Calculated properties

## Zn diffusion along the Σ9 (221)[1-10] STGB in fcc Al
DFT (r2SCAN) results
remark: this method missed its lab check
migration barrier of the pair of substitutional Zn and a vacancy on Al sites (along [1-10]): 0.39 eV
migration barrier of the pair of substitutional Zn and a vacancy on Al sites (along [11-4]): 0.50 eV
migration barrier of the Zn interstitial or interstitialcy (along [1-10]): 0.47 eV
migration barrier of the Zn interstitial or interstitialcy (along [11-4]): 1.01 eV